DFT results

With TASK, we obtain for an O vacancy with added H near the interface of monoclinic HfO2(001) on amorphous SiO2 (0.8 Å into the monoclinic HfO2 from interface 2) (remark: one site in one model; shallow levels aren't counted; the passivant doesn't stay bonded at the defect; includes a wider rearrangement of the stack; its depth differs with its charge) a stable charge q for EF at the VBM of monoclinic HfO2 of 3 e and a stable q for EF = CBM of monoclinic HfO2 of -1 e.